Calculated properties

Crystal; Case; Theory; Remark; Uncorrected ΔE_ox (stoichiometric → oxidised interface, vs. O₂ at 0 K) [eV per O added]
a shorted capacitor of polar (Pca21) Hf0.5Zr0.5O2 (001) between RuAl(110) electrodes; 8 cation planes thick, ordered alloy, CsCl-type RuAl strained to fit the film, abrupt single-domain model, polarization counted from cubic fluorite, with 1 O added for each outermost cation at its top interface, polarized away from the top interface; PBEsol with a finer k-mesh on r²SCAN+rVV10 geometries; "not checked against measurements; an electrode reconstructed; includes any change in the interface's reconstruction"; -3.32